Computed values

Compound; Symmetry; Method; Crystallographic density D_x [g/cm3]; Cohesive energy [eV per atom]; Electronic density of states at the Fermi level N(E_F) [per eV per atom]
HfZr3N4; Pm-3m; r2SCAN+rVV10; 8.89; 7.48; 0.319